Co2GeS4 (Fd-3m, cubic); DFT-r2SCAN; total magnetic moment per atom 0.27 Bohr magnetons per atom
TaCrMn (Imma, orthorhombic); DFT-r2SCAN; total magnetic moment per atom 0.00 Bohr magnetons per atom
Zr6IrSn (Pm-3, cubic); DFT-r2SCAN; total magnetic moment per atom 0.06 Bohr magnetons per atom
Yb2CuWO6 (C2/m, monoclinic); r2SCAN+U; total magnetic moment per atom 0.10 Bohr magnetons per atom